Calculated properties

According to r²SCAN, the (111) surface plane of SrZrF6 (Cmme) (terminated by F (out of SrF), with F, F, Sr (out of SrF) and ZrF beneath) has a surface energy σ of 0.57 J m⁻². At the r²SCAN level, the (100) surface plane of Bi2OS2 (Cmc2_1) (Bi2OS2-terminated, with Bi2OS2 beneath) shows a surface energy σ of 0.48 J m⁻². At the r²SCAN level, the (010) surface plane of Sr11Mg2Si10 (C2/m) (Sr11Mg2Si10-terminated, with Sr11Mg2Si10 beneath) shows a surface energy σ of 0.90 J m⁻². According to r²SCAN, the (01-12) surface plane of In2S3 (R-3c) (S-terminated, with In beneath) has a surface energy σ of 0.47 J m⁻².